InSbTe3, ultrathin sheet by HSE06 hybrid DFT -> calculated band gap 0.66 eV
indium monoantimonide, (110) surface, d_slab = 11.4 Å by DFT (PBE) -> calculated band gap 0.58 eV [observed: bulk InSb (sphalerite, F-43m): band gap = 0.17 eV (300 K, direct)]